SevenNet-0 (machine-learned potential) run on Al2InGa3Sb6 (C2) finished: ΔEf = 0.05 eV/atom